Calculated properties

hexagonal PrAg2Al3 (21-31) (space group No. 191); DFT-r2SCAN; work function φ 4.11 eV
tetragonal Pd2Ge (112) (space group No. 139); DFT-r2SCAN; work function φ 4.72 eV
triclinic Mg4In5Ga (201) (space group No. 2); DFT-r2SCAN; work function φ 3.82 eV
tetragonal NiIr8 (100) (space group No. 139), spin-paired calculation; DFT-r2SCAN; work function φ 5.10 eV
hexagonal Sc3Mo2Si3 (11-20) (space group No. 193); DFT-r2SCAN; work function φ 3.14 eV
ZrCu6Si2 (space group P4/mmm), (102) surface; RPBE; work function φ 4.16 eV
orthorhombic La3PdCu3 (010) (space group No. 63); DFT-r2SCAN; work function φ 2.27 eV
Mn2Pd3 (space group Cmmm), (111) surface; DFT-r2SCAN; work function φ 4.28 eV
cubic V6NiSi (211) (space group No. 200); DFT-r2SCAN; work function φ 4.09 eV
monoclinic SrRh3P2 (11-3) (space group No. 12); DFT-r2SCAN; work function φ 3.68 eV
tetragonal FeCuGa (111) (space group No. 129); DFT-r2SCAN; work function φ 4.59 eV
cubic Co3Al3Si4 (321) (space group No. 229), spin-paired calculation; DFT-r2SCAN; work function φ 4.54 eV
LaNiGeH (space group P4/nmm), (112) surface, no spin; DFT-r2SCAN; work function φ 3.26 eV
hexagonal Y3GeN2 (10-10) (space group No. 194); DFT-r2SCAN; work function φ 2.53 eV
tetragonal LaNi2SbAs (100) (space group No. 129), spin-paired calculation; DFT-r2SCAN; work function φ 3.98 eV
rhombohedral MnCo5Ga4 (10-14) (space group No. 166); DFT-r2SCAN; work function φ 4.59 eV